| Compound | System | Method | Remark | Energy change on adsorption of the intact molecule (negative if bound) [eV] |
|---|---|---|---|---|
| bare Ru(0001) | trihydrido(trimethylamine)aluminium adsorbed on a full inhibitor layer of butanethiol (bound by BuSH → C4H9S* + ½ H2; 5.7 per nm²), less one molecule per cell,, 1.57 nm² cell | optB88-vdW//r2SCAN+rVV10 | not checked against measurements | -0.64 |